Calculated properties

Q: What does DFT-r2SCAN give for ZrPdAl₅ in P4/mmm, #123?
A: The ρλ product along the least favorable axis is 29.1 ×10⁻¹⁶ Ω m².

Q: What does DFT-r2SCAN give for La₂AgZn₂ in C2/m, #12?
A: The ρλ product along the least favorable axis is 29.6 ×10⁻¹⁶ Ω m².

Q: What does r2SCAN+rVV10 give for YZrSb in I4/mmm, #139?
A: The ρλ product along the least favorable axis is 27.3 ×10⁻¹⁶ Ω m² and the degree of transport spin polarisation is 18 %.

Task: estimate the DFT-r2SCAN result for ScMg3Ni4 in P4/mmm.
Answer: ρλ product along the least favorable axis 12.3 ×10⁻¹⁶ Ω m² and degree of transport spin polarisation 60 %

Task: estimate the DFT-r2SCAN result for Mn5Si in Cmmm.
Answer: ρλ product along the least favorable axis 23.5 ×10⁻¹⁶ Ω m² and degree of transport spin polarisation -6 %

Q: What does r2SCAN+rVV10 give for La₇BiSb₂N₂ in I4/mmm, #139?
A: The ρλ product along the least favorable axis is 76.3 ×10⁻¹⁶ Ω m².

Q: What does DFT-r2SCAN give for MgRh₂Si in P4/mmm, #123?
A: The ρλ product along the least favorable axis is 19.1 ×10⁻¹⁶ Ω m².

Q: What does DFT-r2SCAN give for HfZr₂NiPd₃As₄ in Pm, #6?
A: The ρλ product along the least favorable axis is 234 ×10⁻¹⁶ Ω m².

Q: What does DFT-r2SCAN give for Ti2V2Mo3 in R-3m?
A: The ρλ product along the least favorable axis is 10.6 ×10⁻¹⁶ Ω m² and the degree of transport spin polarisation is 20 %.

Q: What does DFT-r2SCAN give for ordered Ba₀.₅Sr₀.₅In in Pmm2, #25?
A: The ρλ product along the least favorable axis is 52.0 ×10⁻¹⁶ Ω m².

Task: estimate the r2SCAN+rVV10 result for BiSn4Se7 in Cm.
Answer: ρλ product along the least favorable axis 171 ×10⁻¹⁶ Ω m²

Task: estimate the DFT-r2SCAN result for PtZnGa in P4/nmm, #129.
Answer: ρλ product along the least favorable axis 10.7 ×10⁻¹⁶ Ω m²

Task: estimate the DFT-r2SCAN result for Ni₆Ir₂Si in C2/m, #12.
Answer: ρλ product along the least favorable axis 13.3 ×10⁻¹⁶ Ω m² and degree of transport spin polarisation 42 %

Q: What does DFT-r2SCAN give for Ni₅GaB₂ in Immm, #71?
A: The ρλ product along the least favorable axis is 18.4 ×10⁻¹⁶ Ω m².

Q: What does DFT-r2SCAN give for Ce2SbO2 in I4/mmm?
A: The ρλ product along the least favorable axis is 59.4 ×10⁻¹⁶ Ω m² and the degree of transport spin polarisation is -60 %.

Q: What does DFT-r2SCAN give for CaRhSb₂ in P4/nmm, #129?
A: The ρλ product along the least favorable axis is 112 ×10⁻¹⁶ Ω m² and the degree of transport spin polarisation is -4 %.